Computed values

rhombohedral lanthanum aluminium oxide [R-3c], (0001) biaxial strain, ε = -3% / r²SCAN+D3(BJ)-ATM / energy relative to the unstrained cell: 30.19 meV/atom / mean in-plane stress, positive in tension: -15.71 GPa